Simulation summary

[RPBE + transition-state theory with a kT/h prefactor] regular Si-N bond near the interface of nitrided SiO2 on 4H-SiC(11-20), 0.8 Å into the 4H-SiC from interface 1, total charge 0, reaction: among the atoms of Si-N + HF, a step that breaks F-H and forms Si-F and N-H (remark: one path at one site in one model; a more direct path may be much lower; not checked against measurements): log10 of the zero-point-corrected forward rate per second (at 125 °C) = -6.4, log10 of the zero-point-corrected forward rate per second (at 400 °C) = 1.7, log10 of the zero-point-corrected reverse rate per second (at 125 °C) = 2.6, log10 of the zero-point-corrected reverse rate per second (at 400 °C) = 7.0
[HSE06 + transition-state theory with a kT/h prefactor] O vacancy near the interface of SiO2 on a Si0.75Ge0.25(001) layer strained to the Si lattice, 2.0 Å into the amorphous SiO2 from interface 1, total charge 0, reaction: Si-Si + H2 → Si-H + H-Si (remark: one path at one site in one model; may include a change elsewhere in the stack; the reactants have a lower arrangement; not checked against measurements): log10 of the zero-point-corrected forward rate per second (at 125 °C) = -10.0, log10 of the zero-point-corrected forward rate per second (at 400 °C) = -0.4